DFT results

Crystal  Symmetry  Method  net magnetic moment μ [μB/atom]
CoNi$_{2}$Be$_{5}$  P4/mmm  DFT-PBE  0.00
ThNiP  I4$_{1}$md  BEEF-vdW  0.00
Na$_{2}$WTcO$_{6}$  R3  DFT-r2SCAN  0.00
CaTe$_{2}$  Pnnm  DFT-PBE  0.00
RbAuC$_{8}$  P3m1  r2SCAN+rVV10  0.00
Be$_{2}$AsN$_{3}$  Cmc2$_{1}$  r2SCANh  0.00
RaTiO3  R3m  DFT-r2SCAN  0.00
LiAlO$_{2}$  P6$_{3}$mc  DFT-HSE06  0.00
FeO$_{2}$  P2$_{1}$/c  r2SCAN+U  0.00
BiCdO$_{2}$I  Cmcm  r2SCAN+rVV10  0.00
Hg4S3  Pm-3n  DFT-r2SCAN  0.00
Pb$_{2}$O(O$_{2}$)  Pcc2  DFT-r2SCAN  0.00
Li$_{2}$BeF$_{4}$  Fd$\bar{3}$m  DFT-PBE  0.00
LiSc$_{2}$Mg$_{2}$Ti$_{2}$C  R$\bar{3}$m  DFT-PBEsol  0.00
Na$_{2}$CoO$_{3}$  Fddd  DFT-r2SCAN  0.00
Ba$_{2}$Sb  I4/mmm  r2SCAN+rVV10  0.00
CuAu$_{7}$  R3  DFT-r2SCAN  0.00
Mn$_{4}$NbS$_{8}$  Cm  DFT-r2SCAN  0.00
LaAgBi$_{2}$  P4/nmm  r2SCAN+rVV10  0.00
NaCaBiCl6  Imm2  r2SCAN+rVV10  0.00
KCr$_{2}$F$_{6}$  P2$_{1}$2$_{1}$2$_{1}$  r2SCAN+U  0.00
Cs$_{3}$Ca$_{3}$H$_{2}$Br$_{7}$  P4/mmm  r2SCAN+rVV10  0.00
Th$_{3}$SiAs$_{2}$  P4/nmm  DFT-PBE  0.00
KMn(CO$_{3}$)F  P$\bar{6}$c2  r2SCAN+U  0.00
Y3Co6Sn5  Immm  DFT-r2SCAN  0.00
Tl$_{4}$NiOF$_{4}$  P4/nmm  r2SCAN+U  0.00
RbTlSe$_{2}$  I4/mcm  DFT-PBE  0.00
K$_{2}$VAs$_{2}$  Ibam  DFT-r2SCAN  0.00
ZnThN2  Pna21  DFT-r2SCAN  0.00
RbTe2O6  Fd-3m  r2SCAN+rVV10  0.00
Ba2SrBN3  P4mm  r2SCAN+rVV10  0.00
hexagonal GeSb4Te7  P-3m1  r2SCAN+rVV10  0.00